Simulation summary

| Formula | Symmetry | Case | Functional | Result |
|---|---|---|---|---|
| magnesium aluminium oxide spinel | Fd-3m | Pt at the Mg position (Pt_Mg) | hybrid DFT (HSE06) | minimum Pt–O interatomic distance in charge state +3 1.88 Å; off-center displacement of Pt (charge state +3) 0.57 Å; minimum Pt–O interatomic distance in charge state +2 1.88 Å; off-center displacement of Pt (charge state +2) 0.21 Å; minimum Pt–O interatomic distance in charge state +1 2.01 Å; off-center displacement of Pt (charge state +1) 0.00 Å |
| hexagonal La2O3 | P-3m1 | Pt on La's site | hybrid DFT (HSE06) | minimum Pt–O interatomic distance in charge state +4 1.95 Å; off-center displacement of Pt (charge state +4) 0.43 Å; minimum Pt–O interatomic distance in charge state +1 2.08 Å; off-center displacement of Pt (charge state +1) 0.31 Å; minimum Pt–O interatomic distance in charge state -1 2.01 Å; off-center displacement of Pt (charge state -1) 1.20 Å |